## F<sub>5</sub>ORb<sub>2</sub>V (No. 107)
r2SCAN meta-GGA results
electron density of states mass: 15 m_e
effective density of conduction states at 300 K: 1.4e+21 per cm³
distance to the next conduction band: 0.82 eV
hole mass: 20 m_e
hole density of states mass: 23 m_e
effective density of valence states at 300 K: 2.9e+21 per cm³

## Ca3Ag2Zn4 (C2/m)
r2SCAN meta-GGA results
electrons per atom (filled shells, Ag 4d): 9.9
band centre from the Fermi level (filled shells, Ag 4d): -5.14 eV
electrons per atom (filled shells, Zn 3d): 10
band centre from the Fermi level (filled shells, Zn 3d): -7.46 eV

## Cu<sub>3</sub>La<sub>2</sub>Ni<sub>2</sub> (No. 12)
r2SCAN meta-GGA results
colour CIELAB (L*): 80
colour CIELAB (a*): 1
colour CIELAB (b*): 4
colour CIELAB (C*): 4

## Na<sub>4</sub>Ni<sub>7</sub>O<sub>24</sub>P<sub>6</sub> (No. 8)
r²SCAN+U results
shear modulus: 43.9 GPa
Young's modulus: 113 GPa
Poisson ratio: 0.29
density: 3.85 g/cm³
hydrostatic bulk modulus: 85.2 GPa
universal anisotropy index: 1.0

## Ag<sub>9</sub>Cu (No. 123)
r2SCAN meta-GGA results
nearest neighbours (Cu–Ag): 2.68 Å
nearest neighbours (Ag–Ag): 2.89 Å

## Ba2Mg4AuGe3 (P-4m2)
r2SCAN meta-GGA results
resistivity times mean free path along worst axis: 212 ×10⁻¹⁶ Ω m²

## AlLa<sub>3</sub>S<sub>7</sub>Ti (No. 173)
r²SCAN shifted to the HSE06 gap results
refractive index at long wavelengths: 2.83
electronic permittivity: 7.99
refractive index at 589 nm: 2.42
birefringence at long wavelengths: 0.871
birefringence at 589 nm: 1.064
onset of direct absorption at 1 per μm: 1.30 eV

## Cl<sub>9</sub>Cs<sub>3</sub>Ge<sub>2</sub> (No. 156)
r²SCAN+rVV10 results
electrons per atom (filled shells, Cs 5p): 6.0
band centre from the valence band top (filled shells, Cs 5p): -7.01 eV
electrons per atom (filled shells, Ge 4s): 1.5
band centre from the valence band top (filled shells, Ge 4s): -7.47 eV
electrons per atom (filled shells, Ge 4p): 1.9
electrons per atom (filled shells, Cl 3p): 5.5

## KCeSiSe4 (P21)
r²SCAN+rVV10 results
energy above hull: 0.0 meV/atom
cohesive energy: 4.43 eV/atom
density: 4.36 g/cm³

## Ca<sub>3</sub>In<sub>3</sub>PdSn<sub>2</sub> (No. 189)
r2SCAN meta-GGA results
electrons per atom (filled shells, Sn 5s): 1.5
band centre from the Fermi level (filled shells, Sn 5s): -7.30 eV
electrons per atom (filled shells, Sn 5p): 3.5
band centre from the Fermi level (filled shells, Sn 5p): -2.00 eV

## CoO<sub>7</sub>P<sub>2</sub>Sr (No. 14)
r²SCAN+U results
Neel temperature: 2.1 K
mean field temperature: 3.4 K
Curie Weiss temperature: -3.0 K
magnon bandwidth: 0.62 meV
fastest magnon speed: 0.30 km/s
slowest magnon speed: 0.16 km/s

## RaMnCl5 (Cc)
r²SCAN+U+rVV10 results
mean Bader charge (Ra): 1.69 e
mean Bader charge (Mn): 1.58 e
mean Bader charge (Cl): -0.66 e

## Cl<sub>6</sub>RbYZn (No. 163)
r²SCAN+rVV10 results
field gradient Vzz (Zn): -0.44 ×10²¹ V/m²
field gradient's asymmetry (Zn): 0.00
quadrupole coupling size (Zn): 1.31 MHz
highest NQR line (Zn): 0.393 MHz
field gradient Vzz (Cl): -5.62 ×10²¹ V/m²
field gradient's asymmetry (Cl): 0.95

## AgAl<sub>4</sub>Mg (No. 12)
r2SCAN meta-GGA results
states at the Fermi level: 0.32 per eV per atom

## AuTi<sub>2</sub>Zn<sub>2</sub> (No. 127)
r2SCAN meta-GGA results
resistivity times mean free path along worst axis: 43.8 ×10⁻¹⁶ Ω m²

## B<sub>12</sub>LaSr (No. 225)
r2SCAN meta-GGA results
states at the Fermi level per eV per atom of its element (Sr 4d): 0.091
states at the Fermi level per eV per atom of its element (La 5d): 0.31
states at the Fermi level per eV per atom of its element (La 4f): 0.095
states at the Fermi level per eV per atom of its element (B 2p): 0.042

## Cu<sub>2</sub>Ga<sub>3</sub>Y<sub>3</sub> (No. 63)
r2SCAN meta-GGA results
plasma frequency: 3.14 eV
rms Fermi velocity: 3.83 ×10⁵ m/s
resistivity times mean free path: 20.6 ×10⁻¹⁶ Ω m²
lowest plasma frequency: 2.40 eV
highest plasma frequency: 4.11 eV
resistivity times mean free path along best axis: 12.4 ×10⁻¹⁶ Ω m²

## Au<sub>2</sub>RhY (No. 123)
r2SCAN meta-GGA results
electrons per atom (filled shells, Y 4d): 2.1
band centre from the Fermi level (filled shells, Y 4d): -3.61 eV
electrons per atom (filled shells, Rh 4d): 8.5
band centre from the Fermi level (filled shells, Rh 4d): -2.16 eV
electrons per atom (filled shells, Au 5d): 9.6
band centre from the Fermi level (filled shells, Au 5d): -5.22 eV

## GdYO2S (P3m1)
r2SCAN meta-GGA results
electrons per atom (filled shells, O 2p): 4.9
band centre from the valence band top (filled shells, O 2p): -2.56 eV
electrons per atom (filled shells, S 3p): 4.8
band centre from the valence band top (filled shells, S 3p): -1.46 eV

## Mg2CoB6 (Pbam)
r2SCAN meta-GGA results
mean interband ε2 from 800 to 2500 nm: 11

## GaGeNi (No. 166)
r2SCAN meta-GGA results
shear modulus: 41.1 GPa
Young's modulus: 111 GPa
Poisson ratio: 0.35
density: 7.49 g/cm³
hydrostatic bulk modulus: 120 GPa
universal anisotropy index: 0.38

## GaInMgO<sub>4</sub> (No. 74)
r2SCAN meta-GGA results
electron density of states mass: 0.27 m_e
effective density of conduction states at 300 K: 3.5e+18 per cm³
distance to the next conduction band: 2.51 eV
hole mass: 1.9 m_e
hole density of states mass: 1.9 m_e
effective density of valence states at 300 K: 6.6e+19 per cm³

## CaMg<sub>2</sub>Pd<sub>2</sub> (No. 139)
r2SCAN meta-GGA results
permittivity at 633 nm (ε1): -13
permittivity at 633 nm (ε2): 10

## BaGe<sub>4</sub>Pt<sub>4</sub> (No. 87)
r2SCAN meta-GGA results
calculated band gap: 0.00 eV

## Br<sub>5</sub>CdCs<sub>2</sub>Cu (No. 36)
r²SCAN+rVV10 results
field gradient Vzz (Cu): 3.48 ×10²¹ V/m²
field gradient's asymmetry (Cu): 0.56
quadrupole coupling size (Cu): 18.5 MHz
highest NQR line (Cu): 9.72 MHz
field gradient Vzz (Cd): -6.48 ×10²¹ V/m²
field gradient's asymmetry (Cd): 0.57

## K<sub>6</sub>Na<sub>2</sub>MnW<sub>6</sub>O<sub>24</sub>·12H<sub>2</sub>O (No. 166)
r²SCAN+U results
bulk over shear modulus: 3.03
longitudinal sound speed: 3.75 km/s
transverse sound speed: 1.79 km/s
mean sound speed: 2.02 km/s
Debye temperature: 263 K
minimum lattice thermal conductivity: 0.78 W/(m K)

## La<sub>2</sub>SbTe (No. 166)
r²SCAN+rVV10 results
unscreened plasma energy of free electrons: 4.00 eV
lowest plasmon: 1.23 eV
width of clear window above plasmon: 0.28 eV
sunlight absorbed by an opaque piece: 62 %
daylight through a 10 nm film: 50 %
width of hyperbolic range: 0.00 eV

## Ca<sub>2</sub>Na<sub>3</sub>O<sub>6</sub>Rh (No. 12)
r2SCAN meta-GGA results
energy of formation: -1.99 eV/atom

## FeSiTa (No. 11)
r2SCAN meta-GGA results
states at Fermi level with spin-orbit coupling: 0.51 per eV per atom
cohesive energy with spin-orbit coupling: 6.10 eV/atom

## Heusler Ni<sub>2</sub>SnU
r2SCAN meta-GGA results
shear modulus: 36.8 GPa
Young's modulus: 101 GPa
Poisson ratio: 0.37
density: 11.5 g/cm³
hydrostatic bulk modulus: 134 GPa
universal anisotropy index: 0.42

## Ag<sub>2</sub>FePt<sub>5</sub> (No. 139)
r2SCAN meta-GGA results
states at the Fermi level per eV per atom of its element (Fe 3d): 0.50
states at the Fermi level per eV per atom of its element (Pt 5d): 0.51
states at the Fermi level per eV per atom of its element (Ag 4d): 0.069

## Fr2Hg3Sn2S8 (P-1)
r²SCAN+rVV10 results
energy of formation: -0.65 eV/atom